Computed values

With transition-state theory on r2SCAN+rVV10, we obtain for the reaction Ru(EtCp)2 → C14H17Ru* + H* (by C-H scission, on the surface's metal atoms; Ru(EtCp)2 = bis(ethylcyclopentadienyl)ruthenium) at a full inhibitor layer of diethyl sulfide (bound by Et2S → C2H5S* + C2H5*; 2.2 per nm²), less one molecule per cell, on TiN (100), bare (lateral cell area 1.78 nm², under 10 Pa of gas) (remark: not checked against measurements; assumes that the H is carried off; no saddle was found; other bonds change too; the inhibitors move aside, over an unknown barrier; the products lie above the transition state; with estimated vibrations) a log10 of the net rate per site in s⁻¹ at 150 °C, ignoring competing reactions of 0.0, a log10 of the net rate per site in s⁻¹ at 250 °C, ignoring competing reactions of -0.2 and a log10 of the net rate per site in s⁻¹ at 350 °C, ignoring competing reactions of -0.2.

With transition-state theory on HSE06-D3(BJ)//r2SCAN+rVV10, we obtain for the reaction Si-H* + MoCl5 → Si-Cl* + MoHCl4 on Si(110), with one H on each top Si atom (1.25 nm² cell, gas at 10 Pa) (remark: r2SCAN+rVV10 missed its lab check on sticking probabilities; its electronic state is in doubt) a log10 of the net rate per site in s⁻¹ at 150 °C, ignoring competing reactions of -3.9, a log10 of the net rate per site in s⁻¹ at 250 °C, ignoring competing reactions of -3.3, a log10 of the net rate per site in s⁻¹ at 350 °C, ignoring competing reactions of -2.8 and a log10 of the net rate per site in s⁻¹ at 450 °C, ignoring competing reactions of -2.4.